Calculated properties

According to r²SCAN, Ge7Sn (P-43m) has a density of states within about 0.2 eV of the Fermi level of 0.016 states/eV per atom, a shear modulus (Hill average) of 46.81 GPa, a Young's modulus (Hill average) of 113.4 GPa, an elastic constant C11 of 111.7 GPa, an elastic constant C12 of 42.20 GPa and an elastic constant C44 of 57.16 GPa.